DFT results

Crystal  Space group  Case  Theory  Remark  Result
alpha-quartz SiO2  P3221  P on Si's site next to a vacancy of Si, net spin 1 μB at charge -2 and 0 μB at charge -3, in a metastable form at charge -3  HSE06  one charge is never the lowest (negative U); an unsure charge correction; other motions may carry the capture; one vibration describes it poorly; such barriers missed their lab check, and real ones can be far lower  Marcus barrier for hole capture in charge state -3 1.90 eV
HfO2  Pca2_1  W on the Hf site, charge -1, spin 3/2, about C1 symmetry, nucleus: O with 3 Hf at 2.10 to 2.23 Å and 1 W at 2.23 Å, 2.23 Å from the atom with the most spin  HSE06  the electron may be partly the host's own  p-projected spin magnetization within the atom's PAW sphere 0.017 electrons
pristine (0001) facet of α-phase Al2O3  -  Cl atom (in Cl5W; bonded to W, and to Al of the surface; Cl-W 2.53 Å, Cl-surface Al 2.29 Å) of reacted WCl6 (split into Cl5OW (with O from the slab, on Al) and Cl (on Al)), adsorption density 0.73 nm⁻²  r2SCAN on r2SCAN+rVV10 geometries  other products may be lower  Bader atomic charge q(Cl) in the electronic ground state -0.68 e; QTAIM charge of Cl in the presence of the core hole, including the hole's charge 0.01 e; Bader electrons gained by the adsorbate upon core-hole creation (overestimates the charge transfer) 0.16
clean Ru(0001)  -  band of the wag of CH2 bonded to C and two Ru (the lower in wavenumber of 2 such; one mode per cell) at the reacting site after the step Et* → CH2=CH2* + H* (earlier: Et is adsorbed alone), cell area 1.0 nm²  rev-vdW-DF2  not checked against measurements; the product may have lower forms  infrared intensity I_⊥ (per cell, field perpendicular to the surface plane) 0.9 km/mol
4-atom tungsten nucleus on the clean monoclinic ZrO2(-111) surface  -  non-reacted adsorption configuration  HSE06+D3(BJ)//r2SCAN+rVV10  the same calculation in r2SCAN+rVV10 missed its lab check  heaped or upright minus flat-lying energy difference 0.32 eV
crystalline germanium (Fd-3m) doped to 1.4×10²¹ cm⁻³ with substitutional zinc (3.12 atomic percent)  -  non-SOC calculation, ordered array of neutral impurities, host at its undoped r2SCAN lattice constants, conduction band edge defined at L  LAK on r2SCAN geometries  not checked against measurements  Fermi level penetration into the valence band (rigid bands of the pure host, same hole density) 0.717 eV; g(E_F) of the undoped host in the rigid-band model at equal hole concentration 7e+21 per eV per cm³
out-diffusion of fluorine at the (100) face of rhodium  -  1.7 F/nm², subsurface (2.15–4.3 Å) → surface, most stable sites  BEEF-vdW on rescaled rev-vdW-DF2 geometries  not checked against measurements; the saddle leads to a state with a displaced host atom  overall electronic energy barrier (w/o ZPVE) 0.02 eV
2×1-reconstructed (100) face of silicon with one hydrogen atom chemisorbed on every dimer atom  -  band of the C-H stretch of CH2 bonded to C and N (the highest in wavenumber of 4 such; one mode per cell) at the reacting site after the step Si-H* + Hf(NEt2)4 → Si-Hf(NEt2)3* + HNEt2, cell area 1.2 nm²  rev-vdW-DF2  the product may have lower forms  average length of the stretching bonds 1.103 Å
gas-phase reaction Ru(C2H5)Cp(CO)2 + HOSiH2OSiH2OH → Ru(OSiH2OSiH2OH)Cp(CO)2 + C2H6  -  second reactant: a molecular model of a pair of neighbouring silanols; surface modeled: silica  ωB97X-D3(BJ)  -  H-O distance (shorter reacting bond in the second reactant) 0.96 Å; H-O Mayer bond order (shorter reacting bond in the second reactant) 0.94; H-O distance (longer reacting bond in the second reactant) 0.97 Å
Pt_i in amorphous Si2N2O  -  charge state 0, averaged over the lowest-energy site in each cell  r2SCAN+rVV10 on r2SCAN geometries  not checked against measurements; a learned potential made the glass; the guest binds to a flaw of the glass in some cells  heat of solution relative to bulk Pt 1.36 eV; solution energy relative to an isolated Pt atom -4.75 eV